Computed values

At the DFT-PBEsol level, Ga3As2N (space group Cmc21) shows an aggregate shear-wave velocity VS of 3.100 km s⁻¹ and a ΘD (elastic) of 391.0 K.
At the MACE-MPA-0 (machine-learned potential) level, monoclinic SrMgZnAuGa2 (space group C2/m, monoclinic) shows an aggregate shear-wave velocity VS of 2.033 km s⁻¹ and a ΘD (elastic) of 242.1 K.
According to SevenNet-l3i5 (machine-learned potential), orthorhombic Ag3AuAl4O8 (space group Imm2, orthorhombic) has an aggregate shear-wave velocity VS of 2.874 km s⁻¹ and a ΘD (elastic) of 426.1 K.
At the PET-OMat-S (machine-learned potential) level, tetragonal TaV3Cr2Co2 (space group I4mm, tetragonal) shows an aggregate shear-wave velocity VS of 2.697 km s⁻¹ and a ΘD (elastic) of 385.9 K.
At the DFT-PBEsol level, hexagonal Zr2VFe3 (space group P6_3/mmc, hexagonal) shows an aggregate shear-wave velocity VS of 2.590 km s⁻¹ and a ΘD (elastic) of 359.4 K.
At the PET-OMat-S (machine-learned potential) level, HfSc5Rh4In6 (space group Amm2) shows an aggregate shear-wave velocity VS of 2.380 km s⁻¹ and a ΘD (elastic) of 290.9 K.
At the PET-OMat-S (machine-learned potential) level, CoNiIn6 (space group Pmn21) shows an aggregate shear-wave velocity VS of 1.818 km s⁻¹ and a ΘD (elastic) of 218.1 K.
According to PET-OMat-S (machine-learned potential), monoclinic TaV3Fe4P4 (space group Pm, monoclinic) has an aggregate shear-wave velocity VS of 4.022 km s⁻¹ and a ΘD (elastic) of 585.2 K.